DFT results

Sc3Se4 in C2/m, monoclinic by r²SCAN+rVV10, from the optical spectrum -> free-carrier plasma frequency ω_p 2.93 eV
Co3Sn4 in C2/m by r²SCAN, from the optical spectrum -> free-carrier plasma frequency ω_p 2.88 eV
Fe5Ge2B in I4/mcm, tetragonal by r²SCAN, from the optical spectrum -> free-carrier plasma frequency ω_p 2.94 eV
La2O in R-3m, rhombohedral by r²SCAN, from the optical spectrum -> free-carrier plasma frequency ω_p 1.00 eV